rev-vdW-DF2 predicts that the decomposition of the AlO adsorbate to Al and O adatoms on tungsten (110) has an Al-O bond length in the transition state (breaking bond) of 2.51 angstrom, a ν‡ (magnitude of the imaginary frequency, fixed slab) of 46 cm^-1, a Q$_{ads}$^TS (Bader, net) of -0.50 e and a ZPE difference between transition state and initial state of -0.01 eV. rev-vdW-DF2 gives the reaction Al(acac)Cl* → AlCl* + acac* on Al-terminated θ-CuAl2(001) (acac: acetylacetonate) (remark: DFT didn't follow the whole path) an Al-O bond length in the transition state (breaking bond) of 1.86 angstrom, a ν‡ (magnitude of the imaginary frequency, fixed slab) of 30 cm^-1, a Q$_{ads}$^TS (Bader, net) of -2.38 e and a ZPE difference between transition state and initial state of -0.03 eV. rev-vdW-DF2 gives Al(CH$_3$CH(CH$_3$)O)I2* → AlI$_2$* + CH$_3$CH(CH$_3$)O* on the Al-terminated γ-TiAl(110) surface an Al-O bond length in the transition state (breaking bond) of 2.64 angstrom, a ν‡ (magnitude of the imaginary frequency, fixed slab) of 201 cm^-1, a Q$_{ads}$^TS (Bader, net) of -1.59 e and a ZPE difference between transition state and initial state of -0.03 eV. rev-vdW-DF2 predicts that acetylacetonate ligand transfer to the Al/Ir-terminated IrAl(110) surface (Al(C$_2$H$_5$)$_2$(acac)* → Al(C$_2$H$_5$)$_2$* + acac*) (acac: acetylacetonate) (remark: the barrier may be far too high, as the path may not begin at the reactant's lowest pose) has an Al-O bond length in the transition state (breaking bond) of 3.55 angstrom, a ν‡ (magnitude of the imaginary frequency, fixed slab) of 34 cm^-1, a Q$_{ads}$^TS (Bader, net) of -0.70 e and a ZPE difference between transition state and initial state of -0.07 eV. rev-vdW-DF2 gives Al–acac cleavage in Al(N(CH$_3$)$_2$)(acac)* forming Al(N(CH$_3$)$_2$)* and acac* on the Al/Sc-terminated (111) surface of Al$_3$Sc (acac: acetylacetonate) (remark: DFT didn't follow the whole path) an Al-O bond length in the transition state (breaking bond) of 2.55 angstrom, a ν‡ (magnitude of the imaginary frequency, fixed slab) of 67 cm^-1, a Q$_{ads}$^TS (Bader, net) of -2.46 e and a ZPE difference between transition state and initial state of -0.09 eV. rev-vdW-DF2 predicts that the decomposition of adsorbed Al(acac)I into adsorbed AlI and adsorbed acetylacetonate on RhAl(110) with Al/Rh termination (acac: acetylacetonate) has an Al-O bond length in the transition state (breaking bond) of 2.41 angstrom, a ν‡ (magnitude of the imaginary frequency, fixed slab) of 170 cm^-1, a Q$_{ads}$^TS (Bader, net) of -0.10 e and a ZPE difference between transition state and initial state of -0.06 eV. rev-vdW-DF2 predicts that the reaction Al(CH3CH(CH3)O)(N(CH3)2)2* → Al(N(CH3)2)2* + CH3CH(CH3)O* on Al-terminated Al3Ti(110) has an Al-O bond length in the transition state (breaking bond) of 2.85 angstrom, a ν‡ (magnitude of the imaginary frequency, fixed slab) of 159 cm^-1 and a ZPE difference between transition state and initial state of -0.04 eV. rev-vdW-DF2 predicts that the reaction Al(acac)(CH3)2* → Al(CH3)2* + acac* on Mo(321) (acac: acetylacetonate) (remark: the barrier may be far too high, as the path may not begin at the reactant's lowest pose) has an Al-O bond length in the transition state (breaking bond) of 2.90 angstrom, a ν‡ (magnitude of the imaginary frequency, fixed slab) of 102 cm^-1, a Q$_{ads}$^TS (Bader, net) of -1.15 e and a ZPE difference between transition state and initial state of -0.04 eV.